{"formula": "Nb5Pd", "sg": "Cmmm", "xc": "rSCAN", "density of states within about 0.2 eV of the Fermi level [states/eV per atom]": 0.814}